According to DFT-PBE, trigonal Zn6S3Te2Se (space group #157) (remark: without LO-TO splitting) has an ω_max(Γ) of 284 1/cm.